{"formula": "Ca2YO3", "sg": "Immm", "xc": "r²SCAN", "remark": "the crystal is unstable", "−ΔE for reaction with Mg(s) [eV per Mg atom]": 1.94}
{"formula": "Ta2AlC MAX phase", "sg": "P63/mmc", "xc": "r²SCAN", "shear modulus μ [GPa]": 129, "Young's modulus (Y) [GPa]": 321, "experiment": "shear modulus = 121 GPa (211 MAX phase), Young's modulus = 292 GPa (211 MAX phase)"}
{"formula": "BeF₂(101̄1)/ZnSe(110) interface", "xc": "r2SCAN+rVV10 with HSE06 band edges", "VBO (BeF₂ − ZnSe) [eV]": -6.32, "CBO (BeF₂ − ZnSe) [eV]": 2.41}
{"formula": "P4/mmm MnGa(001) on Fm-3m Ag(100)", "xc": "r2SCAN+rVV10", "interfacial work of separation [J/m^2]": 3.03, "d_min (film–substrate) [Å]": 2.83}
{"formula": "CaI2 on Mo0.5W0.5Te2", "xc": "HSE06 with r2SCAN's spin-orbit shift", "calculated band gap of Mo₀.₅W₀.₅Te₂ [eV]": 1.29, "calculated band gap of CaI₂ [eV]": 4.65}
{"formula": "TaO₂(100)/NbIr₃(111) interface", "xc": "r2SCAN+rVV10", "interfacial work of separation [J/m^2]": 3.10, "d_min (film–substrate) [Å]": 2.03, "V_CPD [eV]": -0.497}
{"formula": "Sc₃TiN₄", "sg": "Cmmm", "xc": "r²SCAN", "smallest commensurate supercell area on AlN(0001) with strain ≤ 2% [Å²]": 17, "ε_misfit on AlN(0001) (best simple lattice match) [%]": 0.6}
{"formula": "Cr₂O₃(0001)/Si(111) interface", "xc": "r2SCAN+rVV10", "d_min (film–substrate) [Å]": 1.70}
{"formula": "YNbO₄(221̄)/SrGeO₃(101̄) interface", "xc": "r2SCAN+rVV10", "interfacial work of separation [J/m^2]": 1.12, "d_min (film–substrate) [Å]": 2.00, "interface dipole potential step ΔV [eV]": 0.531}
{"formula": "amorphous Sc₀.₆B₀.₄O₁.₅ deposited on GaN", "xc": "r2SCAN with hybrid band edges", "remark": "a learned potential made the glass", "ΔE_v (barrier for holes from GaN into Sc₀.₆B₀.₄O₁.₅) [eV]": 0.981}
{"formula": "double perovskite Ba2ScTaO6", "sg": "Fm-3m", "xc": "r²SCAN", "formation energy [eV/atom]": -3.50}
{"formula": "c-BN(100)/Ba₄As₂O(001) interface", "xc": "r2SCAN+rVV10", "interfacial work of separation [J/m^2]": 1.29, "d_min (film–substrate) [Å]": 2.18, "interface dipole potential step ΔV [eV]": 1.63}
{"formula": "interface of β-AlGaO₃ with β-In₀.₂₅Al₀.₇₅GaO₃ grown on β-AlGaO₃(001)", "xc": "a dielectric-dependent hybrid + SOC", "CBO (β-In0.25Al0.75GaO3 − β-AlGaO3) [eV]": -0.576, "calculated band gap of β-AlGaO₃ [eV]": 6.35, "calculated band gap of β-In0.25Al0.75GaO3 [eV]": 5.63}
{"formula": "Im-3m Na(110) on Pna21 MgSiN2(010)", "xc": "r2SCAN+rVV10 with HSE06 band edges", "remark": "this method failed a lab check: a barrier's change between two metals on one substrate", "Schottky barrier height for electrons [eV]": 2.46, "Schottky barrier height for holes [eV]": 3.13}
{"formula": "cubic ZnS(111)B/CaF₂(111) interface, fit 4", "xc": "r2SCAN+rVV10", "interfacial work of separation [J/m^2]": 0.633, "d_min (film–substrate) [Å]": 1.92, "interface dipole potential step ΔV [eV]": -0.164}
{"formula": "Ni₂Si(100)/YOF(011̄2) interface", "xc": "r2SCAN+rVV10", "d_min (film–substrate) [Å]": 1.90, "interface dipole potential step ΔV [eV]": 1.19}